DFT results

Calculations on the (110) surface of Ru2NiAl3 (P4/mmm) (4.2 Å film) with r2SCAN yield a work function of 4.75 eV.